Simulation summary

When SrGa<sub>2</sub>B<sub>2</sub>O<sub>7</sub> in Cmcm is calculated with harmonic phonons in HSE06 (as a correction to r2SCAN's), the first moment of the normalized HSE06 phonon DOS is 503 cm^-1, the zero-point vibrational energy calculated with HSE06 is 93.5 meV atom⁻¹, the minimum phonon frequency over cell-doubling q-points from HSE06 (negative values denote imaginary frequencies) is 38 cm^-1, the maximum phonon frequency (HSE06) is 1468 cm^-1, the rms vibrational amplitude of oxygen along a single axis at 0 K with the HSE06 hybrid functional is 0.0595 angstrom and the ⟨F⟩_O (HSE06) is 349 N/m. When Cu<sub>2</sub>ZnGeSe<sub>2</sub>S<sub>2</sub> in C2 is calculated with harmonic phonons in HSE06 (as a correction to r2SCAN's), the first moment of the normalized HSE06 phonon DOS is 181 cm^-1, the zero-point vibrational energy calculated with HSE06 is 33.7 meV atom⁻¹, the minimum phonon frequency over cell-doubling q-points from HSE06 (negative values denote imaginary frequencies) is 54 cm^-1 and the maximum phonon frequency (HSE06) is 384 cm^-1. We ran harmonic phonons in HSE06 (as a correction to r2SCAN's) on strontium gallium tantalate in I4/m and found that its first moment of the normalized HSE06 phonon DOS is 319 cm^-1, its zero-point vibrational energy calculated with HSE06 is 59.4 meV atom⁻¹, its minimum phonon frequency over cell-doubling q-points from HSE06 (negative values denote imaginary frequencies) is 41 cm^-1, its maximum phonon frequency (HSE06) is 864 cm^-1, its ⟨F⟩_O (HSE06) is 204 N/m and its O-projected mean phonon frequency ⟨ω⟩ from HSE06 is 418 cm^-1. We ran harmonic phonons in HSE06 (as a correction to r2SCAN's) on Mg<sub>2</sub>ZnAs<sub>2</sub> in P3m1 and found that its first moment of the normalized HSE06 phonon DOS is 167 cm^-1, its zero-point vibrational energy calculated with HSE06 is 31.1 meV atom⁻¹, its minimum phonon frequency over cell-doubling q-points from HSE06 (negative values denote imaginary frequencies) is 44 cm^-1, its maximum phonon frequency (HSE06) is 322 cm^-1 and its rms vibrational amplitude of zinc along a single axis at 0 K with the HSE06 hybrid functional is 0.04983 angstrom. We ran harmonic phonons in HSE06 (as a correction to r2SCAN's) on LaWBO<sub>6</sub> in P2<sub>1</sub> and found that its first moment of the normalized HSE06 phonon DOS is 458 cm^-1, its zero-point vibrational energy calculated with HSE06 is 85.1 meV atom⁻¹, its minimum phonon frequency over cell-doubling q-points from HSE06 (negative values denote imaginary frequencies) is 33 cm^-1, its maximum phonon frequency (HSE06) is 1500 cm^-1 and its rms vibrational amplitude of tungsten along a single axis at 0 K with the HSE06 hybrid functional is 0.0298 angstrom. We ran harmonic phonons in HSE06 (as a correction to r2SCAN's) on Sr<sub>6</sub>ScAl(BO<sub>3</sub>)<sub>6</sub> in R-3 and found that its first moment of the normalized HSE06 phonon DOS is 490 cm^-1, its zero-point vibrational energy calculated with HSE06 is 91.2 meV atom⁻¹, its minimum phonon frequency over cell-doubling q-points from HSE06 (negative values denote imaginary frequencies) is 70 cm^-1, its maximum phonon frequency (HSE06) is 1396 cm^-1, its rms vibrational amplitude of strontium along a single axis at 0 K with the HSE06 hybrid functional is 0.0402 angstrom and its ⟨F⟩_Sr (HSE06) is 115.8 N/m. We ran harmonic phonons in HSE06 (as a correction to r2SCAN's) on SrTm2O4 in Pnma and found that its first moment of the normalized HSE06 phonon DOS is 283 cm^-1, its zero-point vibrational energy calculated with HSE06 is 52.6 meV atom⁻¹, its minimum phonon frequency over cell-doubling q-points from HSE06 (negative values denote imaginary frequencies) is 39 cm^-1, its maximum phonon frequency (HSE06) is 631 cm^-1, its rms vibrational amplitude of oxygen along a single axis at 0 K with the HSE06 hybrid functional is 0.0558 angstrom and its ⟨F⟩_O (HSE06) is 154 N/m. We ran harmonic phonons in HSE06 (as a correction to r2SCAN's) on α-Ga<sub>4</sub>GeO<sub>8</sub> and found that its first moment of the normalized HSE06 phonon DOS is 407.9 cm^-1, its zero-point vibrational energy calculated with HSE06 is 75.9 meV atom⁻¹, its minimum phonon frequency over cell-doubling q-points from HSE06 (negative values denote imaginary frequencies) is 66 cm^-1 and its maximum phonon frequency (HSE06) is 833 cm^-1. When Sr4Ta2O9 in P-3c1 is calculated with harmonic phonons in HSE06 (as a correction to r2SCAN's), the first moment of the normalized HSE06 phonon DOS is 313 cm^-1, the zero-point vibrational energy calculated with HSE06 is 58.1 meV atom⁻¹, the minimum phonon frequency over cell-doubling q-points from HSE06 (negative values denote imaginary frequencies) is 26 cm^-1, the maximum phonon frequency (HSE06) is 770 cm^-1, the rms vibrational amplitude of oxygen along a single axis at 0 K with the HSE06 hybrid functional is 0.0583 angstrom and the ⟨F⟩_O (HSE06) is 193 N/m. We ran harmonic phonons in HSE06 (as a correction to r2SCAN's) on NaGaGe<sub>2</sub>O<sub>6</sub> clinopyroxene and found that its first moment of the normalized HSE06 phonon DOS is 392 cm^-1, its zero-point vibrational energy calculated with HSE06 is 72.9 meV atom⁻¹, its minimum phonon frequency over cell-doubling q-points from HSE06 (negative values denote imaginary frequencies) is 44 cm^-1, its maximum phonon frequency (HSE06) is 966 cm^-1, its rms vibrational amplitude of oxygen along a single axis at 0 K with the HSE06 hybrid functional is 0.0573 angstrom and its ⟨F⟩_O (HSE06) is 285 N/m. We ran harmonic phonons in HSE06 (as a correction to r2SCAN's) on Zn<sub>2</sub>Sn<sub>2</sub>As<sub>3</sub>N in C2 and found that its first moment of the normalized HSE06 phonon DOS is 200 cm^-1, its zero-point vibrational energy calculated with HSE06 is 37.2 meV atom⁻¹, its minimum phonon frequency over cell-doubling q-points from HSE06 (negative values denote imaginary frequencies) is 53 cm^-1, its maximum phonon frequency (HSE06) is 554 cm^-1, its ⟨F⟩_Sn (HSE06) is 202 N/m and its average vibrational frequency of Sn (HSE06) is 148 cm^-1. We ran harmonic phonons in HSE06 (as a correction to r2SCAN's) on Ba<sub>2</sub>ZnAs<sub>2</sub> in Ibam and found that its first moment of the normalized HSE06 phonon DOS is 109 cm^-1, its zero-point vibrational energy calculated with HSE06 is 20.3 meV atom⁻¹, its minimum phonon frequency over cell-doubling q-points from HSE06 (negative values denote imaginary frequencies) is 32 cm^-1, its maximum phonon frequency (HSE06) is 204 cm^-1 and its rms vibrational amplitude of zinc along a single axis at 0 K with the HSE06 hybrid functional is 0.0476 angstrom.